cubic Sc2O3 (space group Ia-3), N migration by the interstitial mechanism, path: the lowest for long-range travel, charge +3 by r2SCAN (remark: a rival form or path lies close; not checked against measurements) -> E$_{m}$(ΔV/V$_{0}$ = -1.5%, hydrostatic strain) 0.531 eV, E$_{m}$(ΔV/V$_{0}$ = +1.5%, hydrostatic strain) 0.629 eV, activation energy for migration in the most favorable orientation, (001) biaxial strain of -2% 0.514 eV, activation energy for migration in the most favorable orientation, (001) biaxial strain of +2% 0.648 eV, lowest migration barrier over all orientations with uniaxial stress along [110] giving -1% strain 0.547 eV, lowest migration barrier over all orientations with uniaxial stress along [110] giving +1% strain 0.568 eV
α-quartz GeO2 (space group P3121), Au migration by the interstitial mechanism, path: the lowest for long-range travel along one line, charge +1 by r2SCAN (remark: a rival form or path lies close; not checked against measurements) -> E$_{m}$(ΔV/V$_{0}$ = -1.5%, hydrostatic strain) 0.654 eV, E$_{m}$(ΔV/V$_{0}$ = +1.5%, hydrostatic strain) 0.622 eV, migration energy at -2% biaxial strain in the (001) plane 0.685 eV, migration energy at +2% biaxial strain in the (001) plane 0.592 eV, lowest migration barrier over all orientations with uniaxial stress along [100] giving -1% strain 0.630 eV, lowest migration barrier over all orientations with uniaxial stress along [100] giving +1% strain 0.597 eV
cubic BAs (space group F-43m), Mn migration by the interstitial mechanism, path: the lowest for long-range travel, charge 0 by r2SCAN (remark: not checked against measurements) -> E$_{m}$(ΔV/V$_{0}$ = -1.5%, hydrostatic strain) 1.899 eV, E$_{m}$(ΔV/V$_{0}$ = +1.5%, hydrostatic strain) 1.753 eV, activation energy for migration in the most favorable orientation, (001) biaxial strain of -2% 1.919 eV, activation energy for migration in the most favorable orientation, (001) biaxial strain of +2% 1.626 eV, lowest migration barrier over all orientations with uniaxial stress along [110] giving -1% strain 1.808 eV, lowest migration barrier over all orientations with uniaxial stress along [110] giving +1% strain 1.728 eV
Si2N2O (space group Cmc21), Al migration by the interstitial mechanism, path: the lowest for long-range travel along one line, charge +3 by r2SCAN (remark: not checked against measurements) -> E$_{m}$(ΔV/V$_{0}$ = -1.5%, hydrostatic strain) 1.038 eV, E$_{m}$(ΔV/V$_{0}$ = +1.5%, hydrostatic strain) 0.632 eV, migration energy at -2% biaxial strain in the (001) plane 1.295 eV, migration barrier E$_{m}$, uniaxially stressed along [100] to -1% strain 0.761 eV, migration barrier E$_{m}$, uniaxially stressed along [100] to +1% strain 0.891 eV